{"formula": "VHfS4", "case": "freestanding sheet", "xc": "DFT (PBE)", "N(E) within ~0.2 eV of E_F [states/eV per atom]": 0.463, "spin polarization near the Fermi level [%]": 94.17, "maximum local spin moment [Bohr magnetons]": 1.059}
{"formula": "hexagonal AgBSi", "sg": "P63/mmc", "xc": "TPSS", "N(E) within ~0.2 eV of E_F [states/eV per atom]": 0.144}
{"formula": "orthorhombic AlCr3B4", "sg": "Pmmm", "xc": "DFT-LDA", "N(E) within ~0.2 eV of E_F [states/eV per atom]": 0.465}
{"formula": "MoWAl", "sg": "I4mm", "xc": "DFT (PBEsol)", "N(E) within ~0.2 eV of E_F [states/eV per atom]": 0.765, "average v_F [10⁵ m/s]": 3.534}
{"formula": "orthorhombic AuTe2Cl", "sg": "Cmcm", "case": "at 2 GPa", "xc": "DFT (PBE)", "remark": "doubtful", "N(E) within ~0.2 eV of E_F [states/eV per atom]": 0.091}
{"formula": "NaSn2", "sg": "Fmmm", "xc": "LAK", "N(E) within ~0.2 eV of E_F [states/eV per atom]": 0.400, "average v_F [10⁵ m/s]": 9.936}
{"formula": "orthorhombic Ga2MoSc", "sg": "Pmm2", "case": "-1% biaxial strain in the (001) plane", "xc": "DFT (PBE)", "N(E) within ~0.2 eV of E_F [states/eV per atom]": 0.747, "average v_F [10⁵ m/s]": 2.994, "energy relative to the unstrained structure [meV per atom]": 2.571, "avg. in-plane stress (+ = tension) [GPa]": -2.047}
{"formula": "orthorhombic MoWN", "sg": "Imma", "case": "+3% shear strain between [100] and [001]", "xc": "WC", "N(E) within ~0.2 eV of E_F [states/eV per atom]": 0.502}
{"formula": "GaAl2", "sg": "C2/c", "case": "at 8 GPa", "xc": "RPBE", "N(E) within ~0.2 eV of E_F [states/eV per atom]": 0.361}
{"formula": "tetragonal Zr2HfC3", "sg": "I4/mmm", "case": "on the lattice of HfTa2C3", "xc": "DFT (PBEsol)", "N(E) within ~0.2 eV of E_F [states/eV per atom]": 0.136}
{"formula": "rutile iridium oxide", "xc": "revTPSS", "N(E) within ~0.2 eV of E_F [states/eV per atom]": 0.467}
{"formula": "MnSnO3", "sg": "R3c", "case": "at 2.5 GPa", "xc": "DFT (PBE)", "remark": "doubtful", "N(E) within ~0.2 eV of E_F [states/eV per atom]": 0.084, "spin polarization near the Fermi level [%]": 79.03}
{"formula": "hexagonal NbLiNCl", "sg": "P-6m2", "xc": "DFT (PBE)", "N(E) within ~0.2 eV of E_F [states/eV per atom]": 0.507}
{"formula": "tetragonal Hf2CTe2", "sg": "I4/mmm", "xc": "PBE+D3(BJ)", "remark": "doubtful", "N(E) within ~0.2 eV of E_F [states/eV per atom]": 0.229}
{"formula": "orthorhombic SnCoCuAg", "sg": "Pmm2", "xc": "r2SCAN meta-GGA", "N(E) within ~0.2 eV of E_F [states/eV per atom]": 0.378}
{"formula": "hexagonal ordered Ta0.5Nb0.5Co3", "sg": "P-6m2", "case": "+2.4% biaxial strain in the (0001) plane", "xc": "DFT (PBE)", "N(E) within ~0.2 eV of E_F [states/eV per atom]": 1.027}
{"formula": "Fe3Co2Pd2", "sg": "R3m", "case": "-3.6% uniaxial strain along [0001]", "xc": "DFT (PBEsol)", "N(E) within ~0.2 eV of E_F [states/eV per atom]": 1.099, "spin polarization near the Fermi level [%]": -69.60, "maximum local spin moment [Bohr magnetons]": 2.709}
{"formula": "orthorhombic InBPBi", "sg": "Pmm2", "xc": "DFT (PBE)", "N(E) within ~0.2 eV of E_F [states/eV per atom]": 0.481, "average v_F [10⁵ m/s]": 6.657}
{"formula": "monoclinic NbAlP2Cl2", "sg": "P2/m", "xc": "WC", "remark": "doubtful", "N(E) within ~0.2 eV of E_F [states/eV per atom]": 0.539}
{"formula": "SrSnNbTiO6", "sg": "F-43m", "case": "at 5 GPa", "xc": "DFT (PBEsol)", "N(E) within ~0.2 eV of E_F [states/eV per atom]": 0.256}
{"formula": "rhombohedral Si5C3Ge2", "sg": "R3m", "case": "+1% biaxial strain in the (0001) plane", "xc": "DFT (PBE)", "N(E) within ~0.2 eV of E_F [states/eV per atom]": 0.215, "avg. in-plane stress (+ = tension) [GPa]": 2.510}
{"formula": "hexagonal InAl2As", "sg": "P63/mmc", "case": "at 2 GPa", "xc": "r2SCAN meta-GGA", "N(E) within ~0.2 eV of E_F [states/eV per atom]": 0.402}
{"formula": "tetragonal NiRuSi4", "sg": "P4/mmm", "xc": "TPSS", "N(E) within ~0.2 eV of E_F [states/eV per atom]": 0.352}
{"formula": "Ni4GePt", "sg": "P-6m2", "xc": "LDA (VWN)", "N(E) within ~0.2 eV of E_F [states/eV per atom]": 1.352}